DFT results

PBEsol with a finer k-mesh on r2SCAN+rVV10 geometries gives a shorted capacitor of wurtzite Al0.67Sc0.33N (0001) between Pt(111) electrodes (8 cation planes thick, ordered alloy with zigzag chains of the rarer cation, at +2% biaxial strain, fcc Pt strained to fit the film, abrupt single-domain model) (remark: the same calculation in HSE06 missed its lab check) an electron injection barrier at the electrode from which the polarization points away of 1.33 eV, a Φ$_n$ (P pointing toward the interface) of 1.43 eV, a Schottky barrier for holes Φ$_{Bp}$ (P away from the contact) of 0.98 eV and a p-type SBH (polarization into the interface) of 0.88 eV.